Calculations on (111) cleavage through a layer of interstitial C in Rh [Fm-3m, No. 225] (4.0 C atoms/nm² (1 per 4 primitive surface cells), charge-neutral supercell, cleaved between atomic layers 2.19 Å apart) with r²SCAN (remark: not checked against measurements; r2SCAN probably overstates the clean faces' magnetism) yield an E_seg per C atom (bulk → relaxed cleavage surface, negative values weaken cohesion) of -0.74 eV, a change in relaxed work of separation ΔW_sep/W_sep,0 relative to the pure crystal of -10.5 % and an ideal work of separation to form two relaxed surfaces of 4.07 J/m2.